Computed values

GGA-PBEsol run on LiRuF6 [P312, No. 149] finished: shear modulus (Hill average) = 15.70 GPa, Young's modulus (Hill average) = 39.47 GPa, elastic constant C11 = 46.71 GPa, elastic constant C12 = 15.43 GPa, elastic constant C13 = 14.80 GPa, elastic constant C33 = 61.76 GPa
HSE run on Ag2CdSiO4 [I-42m], on the lattice of Ag2ZnSiO4 finished: theoretical band gap = 1.8 eV
LDA run on In2Al2AsSb3 [Pmm2] finished: volume = 29 Å³ per atom
optB88-vdW run on Ba3PtO4 [I4/mmm] (remark: doubtful) finished: mean electron mass = 0.51 electron masses
GGA-PBEsol run on Y5SbAs4 [Immm, No. 71] finished: elastic Debye temperature = 330.7 K
LDA run on Zr3MoAu2 [P4/mmm, No. 123], in the Zr3MoRh2 lattice finished: density of states within about 0.2 eV of the Fermi level = 0.904 states/eV per atom
LDA run on In3BSbAs3 [Amm2, No. 38] finished: volume = 25 Å³ per atom
MACE-MPA-0 (machine-learned potential) run on WHfTiO6 [P1, No. 1] (remark: without LO-TO splitting) finished: top optical phonon = 836 cm⁻¹
HISS run on Rb4TlF5 [I4] finished: theoretical smallest direct gap = 6.359 eV
SCAN+rVV10 run on Hf2ZrS4Te2 [P3m1, No. 156], 2 GPa finished: theoretical band gap = 0.0 eV
HSE run on Ba2Y2O5 [Ima2, No. 46] finished: volume = 18 Å³ per atom
r²SCAN run on Ta5Rh [P4/mmm, No. 123], +1% equibiaxial strain in (001) finished: volume = 17 Å³ per atom